Fe substituting for Mg in anti-bixbyite magnesium nitride (on 1 of 24 sublattice sites) was studied in r2SCAN+rVV10, where its substitution energy E_sub equals 2.16 eV.